Computed values

HSE run on HfSc₂MgO₆ in R-3 finished: calculated band gap = 6.44 eV